Simulation summary

1. CuScSb$_2$S$_5$ in Cmc2$_1$, magnesium at the scandium position: DFT-HSE06 (remark: further charges may be stable) transition level above valence band (0/-1) 0.03 eV, transition level below conduction band (0/-1) 1.55 eV
2. ErNi4Au in F-43m, (111) surface, ending in Au over Ni and, on the other side, ending in 3 Ni over Er: DFT-r2SCAN mean surface energy 1.88 J/m², mean tensile surface stress averaged over directions 1.0 N/m